First-principles data

formula  space group  system  functional  remark  result  experiment
YAl₄BN₆  P3m1, no. 156  at p = 12 GPa  r2SCAN  -  hole conductivity effective mass (directional harmonic mean) 1.016 m_0  -
HfSiC₂  P3m1, no. 156  -  optB88-vdW  -  hole conductivity effective mass (directional harmonic mean) 1.369 m_0  -
LiInO₂  P6₃/mmc, no. 194  -  LDA  doubtful  hole conductivity effective mass (directional harmonic mean) 1.732 m_0  -
ordered HfGe₀.₅Si₀.₅O₄  I4̄, no. 82  -  LDA  -  hole conductivity effective mass (directional harmonic mean) 1.484 m_0  -
Si5GeN8  Pm  +3% biaxial strain in the (001) plane  PBE  -  hole conductivity effective mass (directional harmonic mean) 1.067 m_0; E_strained − E_unstrained 25.13 meV per atom; mean biaxial stress (tension positive) 11.94 GPa  -
ordered Hf₀.₂₅Zr₀.₇₅S₂  Amm2, no. 38  -  PBEsol  doubtful  hole conductivity effective mass (directional harmonic mean) 0.348 m_0  -
15R-SiC  -  -1% equibiaxial strain in (0001)  mBJ  -  hole conductivity effective mass (directional harmonic mean) 0.707 m_0  unstrained SiC (α, P63mc): hole mass 1 m_e (weighted average)
4H-GeC  P63mc  -2% biaxial strain in the (0001) plane  GFN1-xTB (tight binding)  -  hole conductivity effective mass (directional harmonic mean) 0.605 m_0; E_strained − E_unstrained 12.45 meV per atom; mean biaxial stress (tension positive) -8.296 GPa  -
InAlS3  R-3  -  r2SCAN  -  hole conductivity effective mass (directional harmonic mean) 0.702 m_0  -
Sr₂SnZrO₆  Pmm2, no. 25  at p = 12 GPa  PBEsol  doubtful  hole conductivity effective mass (directional harmonic mean) 1.242 m_0  -
ordered Ti₀.₅Zr₀.₅GeO₄  I4̄m2, no. 119  same cell size and shape as HfZrGe₂O₈  PBEsol  -  hole conductivity effective mass (directional harmonic mean) 2.355 m_0  -
Pb₂ZrSnO₆  Pmm2, no. 25  +2.4% equibiaxial strain in (010)  PBEsol  -  hole conductivity effective mass (directional harmonic mean) 0.623 m_0; mean biaxial stress (tension positive) 5.365 GPa  -
cubic RuO₄  -  at p = 0.5 GPa  r2SCAN+D3(BJ)  -  hole conductivity effective mass (directional harmonic mean) 3.509 m_0  -
ordered Hf₀.₅Zr₀.₅O₂  Pc, no. 7  +2% biaxial strain parallel to (010), zero out-of-plane strain  PBE  -  hole conductivity effective mass (directional harmonic mean) 1.803 m_0  -
ordered Sn₀.₇₅Si₀.₂₅O₂  Cmmm, no. 65  uniaxial strain ∥ [001]: +2%  GLLB-SC  -  hole conductivity effective mass (directional harmonic mean) 1.995 m_0  -
NaTlZn2F6  Pmm2  at 5 GPa  WC  doubtful  hole conductivity effective mass (directional harmonic mean) 1.390 m_0  -
LaAlO₃  Imma, no. 74  at p = 8 GPa  PBE+D3  doubtful  hole conductivity effective mass (directional harmonic mean) 1.589 m_0  -
Na₂ZnBr₄  Pnma, no. 62  -0.8% equibiaxial strain in (001)  PBEsol  -  hole conductivity effective mass (directional harmonic mean) 1.051 m_0; E_strained − E_unstrained 0.415 meV per atom; mean biaxial stress (tension positive) -0.178 GPa  -
GeZnO2  P21/m  on the lattice of SnZnO2  rVV10  doubtful  hole conductivity effective mass (directional harmonic mean) 0.686 m_0  -
Janus SnSSe  P3m1  -  r2SCAN+D3(BJ)  -  hole conductivity effective mass (directional harmonic mean) 0.696 m_0; modulus of rigidity (Hill average) 21.32 GPa; Hill-averaged Young's modulus 52.96 GPa; elastic constant C11 122.5 GPa; elastic constant C12 32.99 GPa  -
ordered In₀.₅Ga₀.₅N  Cm, no. 8  -  r2SCAN  -  hole conductivity effective mass (directional harmonic mean) 0.265 m_0  -
GaAl3As4  Pm  +2.25% shear strain between [001] and [100]  PBEsol+D3(BJ)  -  hole conductivity effective mass (directional harmonic mean) 0.200 m_0  -
CaPbTi₂O₆  P4mm, no. 99  uniaxial strain ∥ [110]: +2.4%  GLLB-SC  doubtful  hole conductivity effective mass (directional harmonic mean) 0.985 m_0  -
Ba₂BiNbO₆  Fm3̄m, no. 225  -  r2SCAN  -  hole conductivity effective mass (directional harmonic mean) 0.350 m_0  -